Simulation summary

Gd(CN2)Cl [P21/m, monoclinic]
functional: r2SCAN shifted to the HSE06 gap
direct absorption onset at α = 1 μm⁻¹: 4.95 eV
calculated optical absorption onset relative to Eg: 0.33 eV
direct absorption onset at α = 10 μm⁻¹: 5.10 eV
linear absorption coefficient (direct transitions, 589 nm): 0.00 per μm
ideal solar cell efficiency for a 0.5 μm thick absorber with direct absorption only: 0.0 %

BiZnF5 [P21/c, monoclinic]
functional: r2SCAN shifted to the HSE06 gap + spin-orbit coupling
direct absorption onset at α = 1 μm⁻¹: 5.84 eV
calculated optical absorption onset relative to Eg: 0.33 eV
direct absorption onset at α = 10 μm⁻¹: 6.00 eV
linear absorption coefficient (direct transitions, 589 nm): 0.00 per μm
ideal solar cell efficiency for a 0.5 μm thick absorber with direct absorption only: 0.0 %

MnSn3Br6Cl2 [C2/m, monoclinic]
functional: r2SCAN+U+rVV10 shifted to the HSE06 gap
direct absorption onset at α = 1 μm⁻¹: 2.93 eV
calculated optical absorption onset relative to Eg: 0.23 eV
direct absorption onset at α = 10 μm⁻¹: 3.33 eV
linear absorption coefficient (direct transitions, 589 nm): 0.00 per μm
ideal solar cell efficiency for a 0.5 μm thick absorber with direct absorption only: 4.9 %

DyTmO2(CN2) [P3m1]
functional: r2SCAN shifted to the HSE06 gap
remark: 4f levels left out
direct absorption onset at α = 1 μm⁻¹: 6.05 eV
calculated optical absorption onset relative to Eg: 0.82 eV
direct absorption onset at α = 10 μm⁻¹: 6.38 eV
linear absorption coefficient (direct transitions, 589 nm): 0.00 per μm
ideal solar cell efficiency for a 0.5 μm thick absorber with direct absorption only: 0.0 %

Rb2CaBe2S4 [C2/m]
functional: r2SCAN shifted to the HSE06 gap
direct absorption onset at α = 1 μm⁻¹: 4.36 eV
calculated optical absorption onset relative to Eg: 0.42 eV
direct absorption onset at α = 10 μm⁻¹: 5.09 eV
linear absorption coefficient (direct transitions, 589 nm): 0.00 per μm
ideal solar cell efficiency for a 0.5 μm thick absorber with direct absorption only: 0.0 %

KCu3O(SO4)2Cl [Pnma]
functional: r2SCAN shifted to the HSE06 gap
direct absorption onset at α = 1 μm⁻¹: 3.69 eV
calculated optical absorption onset relative to Eg: 0.07 eV
direct absorption onset at α = 10 μm⁻¹: 3.87 eV
linear absorption coefficient (direct transitions, 589 nm): 0.00 per μm
ideal solar cell efficiency for a 0.5 μm thick absorber with direct absorption only: 0.6 %

NpCl3F [C2/m]
functional: r2SCAN+rVV10 shifted to the HSE06 gap
direct absorption onset at α = 1 μm⁻¹: 3.32 eV
calculated optical absorption onset relative to Eg: 0.27 eV
direct absorption onset at α = 10 μm⁻¹: 4.66 eV
linear absorption coefficient (direct transitions, 589 nm): 0.00 per μm
ideal solar cell efficiency for a 0.5 μm thick absorber with direct absorption only: 2.3 %

Li5La5Si4N12 [P-4b2, tetragonal]
functional: r2SCAN shifted to the HSE06 gap
direct absorption onset at α = 1 μm⁻¹: 3.72 eV
calculated optical absorption onset relative to Eg: 0.19 eV
direct absorption onset at α = 10 μm⁻¹: 4.13 eV
linear absorption coefficient (direct transitions, 589 nm): 0.00 per μm
ideal solar cell efficiency for a 0.5 μm thick absorber with direct absorption only: 0.6 %

Ca5VO6 [C2/m, monoclinic]
functional: r2SCAN+U shifted to the HSE06 gap
direct absorption onset at α = 1 μm⁻¹: 3.52 eV
calculated optical absorption onset relative to Eg: 0.30 eV
direct absorption onset at α = 10 μm⁻¹: 4.59 eV
linear absorption coefficient (direct transitions, 589 nm): 0.00 per μm
ideal solar cell efficiency for a 0.5 μm thick absorber with direct absorption only: 1.1 %

NaLiBeF4 [Pnma, orthorhombic]
functional: r2SCAN shifted to the HSE06 gap
direct absorption onset at α = 1 μm⁻¹: 10.17 eV
calculated optical absorption onset relative to Eg: 0.20 eV
direct absorption onset at α = 10 μm⁻¹: 10.50 eV
linear absorption coefficient (direct transitions, 589 nm): 0.00 per μm
ideal solar cell efficiency for a 0.5 μm thick absorber with direct absorption only: 0.0 %

trizinc divanadate [C2/c, monoclinic]
functional: r2SCAN shifted to the HSE06 gap
direct absorption onset at α = 1 μm⁻¹: 4.77 eV
calculated optical absorption onset relative to Eg: 0.16 eV
direct absorption onset at α = 10 μm⁻¹: 4.89 eV
linear absorption coefficient (direct transitions, 589 nm): 0.00 per μm
ideal solar cell efficiency for a 0.5 μm thick absorber with direct absorption only: 0.0 %

TlPuSn2Cl8 [P-1, triclinic]
functional: r2SCAN+rVV10 shifted to the HSE06 gap
direct absorption onset at α = 1 μm⁻¹: 3.69 eV
calculated optical absorption onset relative to Eg: 0.40 eV
direct absorption onset at α = 10 μm⁻¹: 5.81 eV
linear absorption coefficient (direct transitions, 589 nm): 0.00 per μm
ideal solar cell efficiency for a 0.5 μm thick absorber with direct absorption only: 0.5 %

ordered Rb3AuBr0.5Cl1.5 [C2/m, monoclinic]
functional: r2SCAN+rVV10 shifted to the HSE06 gap
direct absorption onset at α = 1 μm⁻¹: 3.88 eV
calculated optical absorption onset relative to Eg: 0.24 eV
direct absorption onset at α = 10 μm⁻¹: 3.91 eV
linear absorption coefficient (direct transitions, 589 nm): 0.00 per μm
ideal solar cell efficiency for a 0.5 μm thick absorber with direct absorption only: 0.1 %

Ba3YGa2O8 [C2/m, monoclinic]
functional: r2SCAN shifted to the HSE06 gap
direct absorption onset at α = 1 μm⁻¹: 2.84 eV
calculated optical absorption onset relative to Eg: 0.20 eV
direct absorption onset at α = 10 μm⁻¹: 3.10 eV
linear absorption coefficient (direct transitions, 589 nm): 0.00 per μm
ideal solar cell efficiency for a 0.5 μm thick absorber with direct absorption only: 6.0 %

CmHCl2 [R3m]
functional: r2SCAN+rVV10 shifted to the HSE06 gap
direct absorption onset at α = 1 μm⁻¹: 5.01 eV
calculated optical absorption onset relative to Eg: 0.03 eV
direct absorption onset at α = 10 μm⁻¹: 5.08 eV
linear absorption coefficient (direct transitions, 589 nm): 0.00 per μm
ideal solar cell efficiency for a 0.5 μm thick absorber with direct absorption only: 0.0 %

C6H5O3N [P21, monoclinic]
functional: r2SCAN+rVV10 shifted to the HSE06 gap
direct absorption onset at α = 1 μm⁻¹: 3.82 eV
calculated optical absorption onset relative to Eg: 0.13 eV
direct absorption onset at α = 10 μm⁻¹: 3.93 eV
linear absorption coefficient (direct transitions, 589 nm): 0.00 per μm
ideal solar cell efficiency for a 0.5 μm thick absorber with direct absorption only: 0.2 %

AgScSi2O6 [C2/c, monoclinic]
functional: r2SCAN shifted to the HSE06 gap
direct absorption onset at α = 1 μm⁻¹: 5.57 eV
calculated optical absorption onset relative to Eg: 0.83 eV
direct absorption onset at α = 10 μm⁻¹: 6.15 eV
linear absorption coefficient (direct transitions, 589 nm): 0.00 per μm
ideal solar cell efficiency for a 0.5 μm thick absorber with direct absorption only: 0.0 %

C14H19NO5S [P21]
functional: r2SCAN+rVV10 shifted to the HSE06 gap
direct absorption onset at α = 1 μm⁻¹: 5.60 eV
calculated optical absorption onset relative to Eg: 0.01 eV
direct absorption onset at α = 10 μm⁻¹: 5.61 eV
linear absorption coefficient (direct transitions, 589 nm): 0.00 per μm
ideal solar cell efficiency for a 0.5 μm thick absorber with direct absorption only: 0.0 %

ordered Rb0.6Li0.4F [I4/mmm, tetragonal]
functional: r2SCAN shifted to the HSE06 gap
direct absorption onset at α = 1 μm⁻¹: 8.44 eV
calculated optical absorption onset relative to Eg: 0.20 eV
direct absorption onset at α = 10 μm⁻¹: 9.73 eV
linear absorption coefficient (direct transitions, 589 nm): 0.00 per μm
ideal solar cell efficiency for a 0.5 μm thick absorber with direct absorption only: 0.0 %

Sr3O(CO4) [I4/mcm, tetragonal]
functional: r2SCAN shifted to the HSE06 gap
direct absorption onset at α = 1 μm⁻¹: 6.87 eV
calculated optical absorption onset relative to Eg: 0.29 eV
direct absorption onset at α = 10 μm⁻¹: 7.19 eV
linear absorption coefficient (direct transitions, 589 nm): 0.00 per μm
ideal solar cell efficiency for a 0.5 μm thick absorber with direct absorption only: 0.0 %

CsBa2YBr8 [P2/m]
functional: r2SCAN+rVV10 shifted to the HSE06 gap
direct absorption onset at α = 1 μm⁻¹: 5.27 eV
calculated optical absorption onset relative to Eg: 0.44 eV
direct absorption onset at α = 10 μm⁻¹: 5.52 eV
linear absorption coefficient (direct transitions, 589 nm): 0.00 per μm
ideal solar cell efficiency for a 0.5 μm thick absorber with direct absorption only: 0.0 %

Na2(OH)I [P21/m, monoclinic]
functional: r2SCAN shifted to the HSE06 gap
direct absorption onset at α = 1 μm⁻¹: 4.07 eV
calculated optical absorption onset relative to Eg: 0.20 eV
direct absorption onset at α = 10 μm⁻¹: 5.50 eV
linear absorption coefficient (direct transitions, 589 nm): 0.00 per μm
ideal solar cell efficiency for a 0.5 μm thick absorber with direct absorption only: 0.1 %

Gd2P3N7 [P-421m]
functional: r2SCAN shifted to the HSE06 gap
direct absorption onset at α = 1 μm⁻¹: 5.10 eV
calculated optical absorption onset relative to Eg: 0.66 eV
direct absorption onset at α = 10 μm⁻¹: 5.50 eV
linear absorption coefficient (direct transitions, 589 nm): 0.00 per μm
ideal solar cell efficiency for a 0.5 μm thick absorber with direct absorption only: 0.0 %

KThF5 [C2/c, monoclinic]
functional: r2SCAN shifted to the HSE06 gap
direct absorption onset at α = 1 μm⁻¹: 9.37 eV
calculated optical absorption onset relative to Eg: 0.15 eV
direct absorption onset at α = 10 μm⁻¹: 9.78 eV
linear absorption coefficient (direct transitions, 589 nm): 0.00 per μm
ideal solar cell efficiency for a 0.5 μm thick absorber with direct absorption only: 0.0 %